Calculations on Cu2GaAlO4 in P-3m1 (+3.6% biaxial strain in the (10-10) plane) with MACE-MPA-0 (machine-learned potential) (remark: without LO-TO splitting) yield a highest zone-center phonon of 650 cm⁻¹.
Calculations on a two-dimensional crystal of ordered Sn<sub>0.5</sub>Ge<sub>0.5</sub>Se<sub>2</sub> with DFT-PBEsol yield an electron affinity of 5.54 eV.
Calculations on tetragonal SnPbSeTe in P4/mmm, No. 123 ((001) biaxial strain, ε<sub>∥</sub> = +3.6%, ε<sub>⊥</sub> = 0) with DFT-PBE yield a mean distance to the nearest neighbour of 3.151 Å, a shortest distance from Sn to its first shell of neighbours of 3.151 Å and a longest distance from Sn to its first shell of neighbours of 3.283 Å.
With DFT (LDA), we obtain for LaScAl2O6 in R32 a hole mass (harmonic mean over directions) of 0.968 m_e.
Calculations on trigonal ZnCd<sub>2</sub>Se<sub>3</sub> in P3m1, No. 156 (biaxially strained by -0.75% in the (11-20) plane) with Stillinger-Weber (force field) yield a volume of 25.6 Å³ per atom.
With DFT-PBE, we obtain for SnSi3O8 in Fmm2 (at 3 GPa) a theoretical smallest direct gap of 3.472 eV.
With DFT-PBEsol, we obtain for rhombohedral NaH<sub>6</sub>TeO<sub>6</sub>F in R3, No. 146 (under uniaxial strain of -2.4% in the [0001] direction, other dimensions fixed) an electron effective mass of 0.72 electron masses.
Calculations on NiAl2In in P2/m (-1.2% biaxial strain in the (001) plane) with DFT-PBE yield a mean in-plane stress, positive in tension of -1.345 GPa.
With DFT-r2SCAN, we obtain for Cu4In3AlO8 in P2/m (at 6 GPa) (remark: doubtful) a hole mass (harmonic mean over directions) of 1.454 m_e.
Calculations on trigonal TiTa<sub>2</sub>C<sub>3</sub> in P-3m1, No. 164 with DFT-PBE (remark: doubtful: the average over energy may be far from the value at the Fermi level itself, and can even change the other way) yield a density of states within about 0.2 eV of the Fermi level of 0.324 states/eV per atom.
With DFT-PBEsol, we obtain for monoclinic Te<sub>11</sub>Se in C2, No. 5 (biaxially strained by +1% in the (001) plane) (remark: doubtful) an energy relative to the unstrained cell of 1.199 meV/atom.
Calculations on HfZrSiGeO8 in I-4 (+2.25% shear strain between [110] and [001]) with PBE0@PBE yield a theoretical smallest direct gap of 7.029 eV.
Calculations on trigonal CuNi<sub>2</sub>As in P-3c1, No. 165 with DFT-PBE yield a formation energy of -0.08 eV per atom.
Calculations on orthorhombic VZrHf<sub>2</sub>O<sub>8</sub> in Cmmm, No. 65 (biaxially strained by -2.4% in the (001) plane) with DFT-r2SCAN yield a volume of 11.5 Å³ per atom.
With MACE-MPA-0 (machine-learned potential), we obtain for orthorhombic ordered Sn<sub>0.5</sub>Si<sub>0.5</sub>O<sub>2</sub> in P2<sub>1</sub>2<sub>1</sub>2, No. 18 a lowest optical phonon at the zone centre (negative if imaginary) of 161.2 cm⁻¹.
With PBE+D3(BJ), we obtain for monoclinic MoNbS<sub>2</sub>Se<sub>2</sub> in Pm, No. 6 a formation energy of -0.92 eV per atom.